When the reaction Si₃H₈* → SiH₃SiH₂SiH₂* + H* on Ru/Si-terminated CsCl-type RuSi(110) with 6.2 CO per nm² preadsorbed (0.97 nm² cell) is calculated with RPBE//rev-vdW-DF2 (remark: it may split as it lands; the reactant is unbound in this method, so this means little), the activation energy (Ea) relative to the adsorbed reactant state is 0.65 eV.
We ran LC-ωPBE-D3(BJ)/SMD//B3LYP-D4 with no outer waters on the aqueous conversion of [FeCl2(OH)(H2O)2]⁻ (trigonal bipyramidal, quintet) to [FeCl2(OH)(H2O)]⁻ (tetrahedral, quintet) (balanced by liquid water) (remark: not checked against measurements) and found that its standard-state Gibbs free energy change (25 °C) is -7.7 kJ/mol.
When intermediate 2 of the Sn(OH)₃-OSn(OH)₃ + HF₂⁻ reaction in water (Sn–O scission, cluster model of SnO₂) (4 further explicit waters, etchant at 1 mol/L, a path on which the metal first binds the new group; at this point: with the bond whole and a new group other than water on the metal) is calculated with ωB97M-V/SMD//B3LYP-D4, the Sn-O WBO (bond to leaving group) is 0.37, the central Sn atomic charge (IAO) is 2.01 e and the IAO atomic charge on the departing O atom is -0.86 e.
When a single Al adatom on bare monoclinic HfO2(-111) is calculated with transition-state theory on r²SCAN+rVV10 (remark: this method missed its lab check on barriers), the adatom hop rate per path along the second-easiest diffusion direction at 25 °C is 6.8e-07 s⁻¹, the adatom hop rate per path along the second-easiest diffusion direction at 100 °C is 0.0050 s⁻¹, the adatom hop rate per path along the second-easiest diffusion direction at 250 °C is 130 s⁻¹ and the adatom hop rate per path along the second-easiest diffusion direction at 400 °C is 35000 s⁻¹.
When the step RhCl(PF₃)₂* + Si* → Rh(PF₃)₂* + SiCl* on Rh(211) with a preadsorbed Si coverage of 4.5 nm⁻² (1.78 nm² cell) is calculated with harmonic transition-state theory on rev-vdW-DF2 (remark: this method missed its lab check on clean surfaces' barriers; a bond is so stretched that an adsorbate may be little more than its pieces; it may split as it lands; may be too fast, as any rise to the separated fragments isn't counted), the log10 k_fwd (s⁻¹ per site, unit coverages) at 200 °C is 4.7, the log10 k_fwd (s⁻¹ per site, unit coverages) at 300 °C is 6.1 and the log10 k_fwd (s⁻¹ per site, unit coverages) at 400 °C is 7.1.
When N-site Au in divanadium nitride [P3̄1m] (the lowest of the inequivalent sites, rich limits set by the pure elements or spontaneous vacancies, ignoring other compounds) is calculated with PBEsol on r²SCAN geometries (remark: not checked against measurements), the defect formation energy of dissolved Au, V-rich chemical potentials, bulk Au reference is 4.91 eV and the defect formation energy of dissolved Au, N-rich chemical potentials, bulk Au reference is 8.28 eV.
When an O atom (bonded to 3 In at 2.08 to 2.24 Å) in amorphous indium-gallium oxide (2:1 In:Ga) (defect-free, quenched sample 4) is calculated with LAK on r²SCAN geometries (remark: such values missed their lab check; a learned potential made the glass), the NQCC C_Q for ¹⁷O is 5.65 MHz.
When Al,H-codoped t-HfO₂ (P42/nmc) with 3.12% Al on the cation sublattice and 1.56% H on the anion sublattice (stress-free, one quasi-random Hf31AlO63H cell) is calculated with r2SCAN (remark: the same calculation in r2SCAN+rVV10 missed its lab check; the tetragonal cell is distorted, and is tetragonal only on average), the mean static dielectric constant at fixed strain is 28.4, the smallest principal component of the clamped static dielectric tensor is 17.4, the intermediate principal static dielectric constant at constant strain is 31.8 and the largest eigenvalue of the static dielectric tensor at fixed strain is 35.9.
When a defect pair of Al-site Ga and Al-site Ge in alpha-alumina (charge 0, spin 1/2, about C3 symmetry, nucleus: Al with 6 O at 1.84 to 1.98 Å, 3.59 Å from the atom with the most spin, mean of 3 alike) is calculated with HSE06 (remark: this charge is never the stable one; the isotropic part lacks core polarization), the ²⁷Al Fermi contact coupling A_iso is 6.64 MHz and the axial part b of the aluminum-27 hyperfine interaction (A∥ = A_iso + 2b) is 0.62 MHz.
When the reaction NH2(surface) + HF(g) → F(surface) + NH3(g) on rearranged form of α-cristobalite SiO2(101) with NH2, after replacing 3.7 NH2 per nm² by F (1.63 nm² cell) is calculated with RPBE//r²SCAN+rVV10 (remark: not checked against measurements; the surface is metastable, as it has a lower form), the mean ΔE_rxn from zero up to this coverage is -0.90 eV and the mean energy of reaction for raising the coverage from 2.5 per nm² to this value is -0.83 eV.
We ran HISS on Au on Hf's site in HfZrO4 [Pc] (net spin 1 μB at charge -2 and 0 μB at charge -3) (remark: it has rearranged away from the named sites; one vibration describes it poorly; the host also self-traps holes; such values missed their lab check) and found that its free-to-bound emission linewidth at 0 K (hole capture in charge state -3) is 0.40 eV.
We ran r2SCAN on a defect pair of Si-site P and Hf-site Ti in hafnon (hafnium silicate) (charge +1) (remark: such values missed their lab check) and found that its O 1s binding-energy shift from the defect-free crystal in the initial-state approximation (average of 2 atoms 1.3 Å from the defect center) is 1.06 eV, its O 1s binding-energy shift from the defect-free crystal in the initial-state approximation (average of 2 atoms 2.2 Å from the defect center) is 0.49 eV, its O 1s binding-energy shift from the defect-free crystal in the initial-state approximation (average of 2 atoms 2.7 Å from the defect center) is 0.57 eV, its O 1s binding-energy shift from the defect-free crystal in the initial-state approximation (average of 2 atoms 2.8 Å from the defect center) is 1.17 eV, its O 1s binding-energy shift from the defect-free crystal in the initial-state approximation (average of 2 atoms 3.5 Å from the defect center) is 0.52 eV and its Si 2p XPS binding energy shift from the pristine host (initial-state approximation, one atom 4.4 Å away from the defect center) is 0.29 eV.